First-principles data

crystal	symmetry	case	method	remark	result
Hg₆SiAs₂S₂F₆	R3m, rhombohedral	-	r2SCAN+rVV10	-	formation energy -1.48 eV/atom
Ba2La2Bi3	R-3m	-	r2SCAN+rVV10	the magnetic order is undecided	largest atomic moment 0.06 μB; magnetisation 0.04 T
Cs2Au	P63/mmc	-	r2SCAN+rVV10	-	density 4.03 g/cm³; energy above competing phases 80 meV/atom; cohesive energy 1.94 eV/atom; states at Fermi level 0.67 per eV per atom
Zr3In2N2	P63/mmc	-	DFT-r2SCAN	-	net magnetic moment 0.00 μB/atom
HfTiIr₆	Fm-3m, cubic	-	DFT-r2SCAN	-	bulk modulus 309 GPa
Cd₅H₂F₁₂	C2/m, monoclinic	(001) face	band alignment in G0W0 (on r2SCAN's bands)	-	ionisation energy by G0W0 11.80 eV; electron affinity by G0W0 4.98 eV
Rb₃Ac₂AuS₄	R-3m, rhombohedral	neutral S vacancy (V_S)	DFT-r2SCAN	-	change of the net moment by a vacancy 0.00 μB
MgZnS₂	Pna2₁, orthorhombic	-	DFT-HSE06	-	formation energy -1.27 eV/atom
Zn₅HfV₅BO₂₁	P1, triclinic	-	r2SCANh	-	density 4.73 g/cm³; energy above competing phases 54 meV/atom
LaFeGe₂O₇	P3₂21, trigonal	ion: Cu, by: interstitial, directions: 1	r2SCAN+U (on a learned potential's structures, which DFT didn't relax again where its forces were small, with any size correction from that potential's own relaxations)	-	migration barrier for interstitial Cu along the easiest path 1.38 eV
Ba₈Sr₇Y₉Al₈O₃₉N	Pm, monoclinic	-	PBE0	-	computed band gap 4.77 eV
Li₄Ag₁₁Al	I4/mmm, tetragonal	-	DFT-r2SCAN	-	density 7.88 g/cm³; energy above competing phases 18 meV/atom; cohesive energy 2.71 eV/atom; states at Fermi level 0.27 per eV per atom
CsGe	P-43n, cubic	(100) face	DFT-r2SCAN	-	surface energy 0.21 J/m2
Ti(PO₃NH₃)(PO₄)	P3, trigonal	(01-11) face	r2SCAN+D4	-	surface energy 0.75 J/m2
TiBrCl	R3m, rhombohedral	-	r2SCAN+rVV10	-	bulk modulus 21 GPa
Tl2Mg2S3	R-3m	-	DFT-r2SCAN	-	formation energy -1.12 eV/atom
KTaO₂	P6₃/mmc, hexagonal	-	HSEsol	-	computed band gap 1.98 eV
Ti₉Ir₇N₂	Pm-3m, cubic	-	DFT-r2SCAN	-	density 11.97 g/cm³; cohesive energy 6.61 eV/atom; states at Fermi level 0.706 per eV per atom
SrAl₂Te₄	P4/nbm, tetragonal	carriers: holes	DFT-HSE06	-	hole mass in HSE06, in the lightest direction 0.28 mₑ; hole mass in HSE06, in the heaviest direction 1.11 mₑ; assured density-of-states mass of the holes in HSE06 0.77 mₑ; complexity factor of the holes in HSE06 1.6; assured complexity factor of the holes in HSE06 1.6; least vertical distance from the holes' band to the next, near its edge, in HSE06 0.10 eV
CuMg₂GaSe₄	I-42m, tetragonal	-	DFT-r2SCAN	-	bulk modulus 58 GPa
Y₂Co₃Si₆	P-3m1, trigonal	-	DFT-r2SCAN	-	density 5.25 g/cm³; energy above competing phases 1 meV/atom; cohesive energy 5.25 eV/atom; states at Fermi level 0.32 per eV per atom
Rh4Pd2Pt	R-3m	(0001) surface	RPBE	on (0001), next to Pd	barrier to splitting gaseous H2 in RPBE 0.28 eV; transition-state energy for splitting H2 in RPBE 0.28 eV; energy of H2's fragments side by side in RPBE -0.37 eV
AlSiCN	Pmn2₁, orthorhombic	interstitial Cu (Cuᵢ)	r2SCAN, against HSE06's band edges	-	defect's donor level, below the conduction-band bottom 0.78 eV; defect's deepest level, from the nearer band edge 0.78 eV
K₂ZrO₂(O₂)	P-1, triclinic	-	an optimally tuned hybrid (PBE-based, with a spin-orbit correction)	-	computed excess of the least direct gap over the band gap, by the optimally tuned hybrid 0.06 eV
ZnBe₃Se₄	I-42m, tetragonal	-	DFT-r2SCAN	-	formation energy -0.90 eV/atom
Cu₃PSe₄	I-42m, tetragonal	(102) face	r2SCAN+rVV10	-	surface energy 0.49 J/m2
SrCa₃N₂F₂	P-4m2, tetragonal	(100) face	DD-RSH-CAM, as a correction to r2SCAN	from the mean of two faces 0.5 eV apart; about 0.6 eV less on a face of like energy	electron affinity by DD-RSH-CAM 0.21 eV; ionisation energy by DD-RSH-CAM at the most stable face 3.07 eV
Mg₂CdAs₂	P6₃mc, hexagonal	neutral Mg vacancy (V_Mg)	DFT-r2SCAN	-	change of the net moment by a vacancy 0.00 μB
InAlCl4	P21/c	gap: HSE06	the Bethe-Salpeter equation (on r2SCAN's bands)	-	binding energy of the lowest singlet exciton by the Bethe-Salpeter equation 0.978 eV; height of the first bright exciton above the lowest singlet 140 meV; separation of the lowest singlet from the first that isn't dark 78 meV; total oscillator strength of the first bright exciton 4.28 per nm³; best-polarised oscillator strength of the first bright exciton 12.9 per nm³; height of the lowest singlet exciton above the lowest triplet 1470.9 meV
LiZnGa₃As₄	P-42m, tetragonal	-	DFT-r2SCAN	-	binding energy of a hydrogen-like donor 3.2 meV; orbital radius of a hydrogen-like donor 149.6 Å; static permittivity that screens a point charge 15.1
SiC₂	P4₁2₁2, tetragonal	-	a calculation of effective masses (r2SCAN on HSE06's structure, without spin-orbit coupling)	-	holes' distance to the next band at their edge 1.27 eV
Cs₁₆Li₁₆Co₇O₂₈(BO₃)F	P1, triclinic	-	r2SCAN+U	-	density 4.42 g/cm³; energy above competing phases 14 meV/atom